compound, space group, system, theory, remark, log₁₀[D(100 °C)/(m² s⁻¹)], log₁₀[D(400 °C)/(m² s⁻¹)], log₁₀[D(800 °C)/(m² s⁻¹)], diffusion activation energy Q (from the slope of the Arrhenius plot at 400 °C) [eV], base-10 logarithm of the Arrhenius prefactor for diffusion in m²/s at 400 °C
TaN, P-62m, "interstitial O diffusion, kick-out path with O replacing N, parallel to [001], the direction of lowest diffusivity", RPBE + harmonic transition-state theory on rescaled r2SCAN geometries and vibrations, not checked against measurements; a lower path may have been missed, -65.0, -38.4, -26.0, 4.43, -5.2